compound  symmetry  case  method  remark  electron effective mass m* [mₑ]
AlO3Y  Imma, orthorhombic  -  DFT-PBEsol  -  0.78
V2Se3SH2  Pm  -  vdW-DF2  doubtful  1.17
Mo2SSe5W  Cm, monoclinic  -  rev-vdW-DF2  doubtful  0.59
AgGa2LiS4  I-4, tetragonal  -  rSCAN  -  0.25
Ga2In2S3Te3  Cm, monoclinic  -  BEEF-vdW  doubtful: the gap is so narrow that the bands may be inverted  0.14
Br5Cs2HfI  I4mm, tetragonal  -  DFT-HSE06  doubtful  1.50
Sn4S7O  R3m  -  DFT-PBEsol  -  0.43
Be8Se5O3  Cm  -  DFT-r2SCAN  -  0.43
PbTe2Zn  P3m1, trigonal  nanosheet, 2L  DFT-r2SCAN  -  0.11
AgSTeY  Cmm2, orthorhombic  -  DFT-PBEsol  -  0.35
PtS4Sn  P2/m, monoclinic  -  TASK  -  0.57
Ge2I6Sr  C2/m, monoclinic  -  vdW-DF2  -  0.46
ordered AuBr0.5I0.5  P42cm, tetragonal  nanosheet, 2L  r2SCAN+D3(BJ)  -  1.09
AgAuBr4Cl2Cs2  I4/mmm, tetragonal  -  r2SCAN+D3(BJ)+SOC  -  0.49
AlBInP3  Imm2, orthorhombic  -  DFT-r2SCAN  -  0.37
Ca2CsKSb2  P4mm, tetragonal  -  DFT-PBEsol  -  0.60